DFT results

Calculations on NbReS4 [R3m] with rev-vdW-DF2 yield a D(E) averaged from about 0.2 eV below to about 0.2 eV above E_F of 0.677 states/eV per atom. With OFR2, we obtain for Hf2Co3Ni4 [C2/m] a D(E) averaged from about 0.2 eV below to about 0.2 eV above E_F of 0.864 states/eV per atom, a spin polarization P close to the Fermi level of -26.42 % and a highest spin magnetic moment among all atomic sites of 1.251 Bohr magnetons.